Calculations on BaMgAg2Au3 (space group No. 5) with MACE-MPA-0 (machine-learned potential) yield a volume per atom of 22 Å3/atom. Calculations on Zr3PdNi3Bi4 (space group No. 6) with SOGGA yield a volume per atom of 20 Å3/atom. Calculations on Hg5ZnS2Te4 (space group No. 156) (+2% uniaxial strain parallel to [1-100]) with Stillinger-Weber (force field) yield a volume per atom of 30 Å3/atom. Calculations on Sn2CuTe2F2 (space group No. 115) with HSE06 hybrid DFT (remark: doubtful) yield an average DOS within approximately ±0.4 eV of the Fermi level of 0.358 states/eV per atom.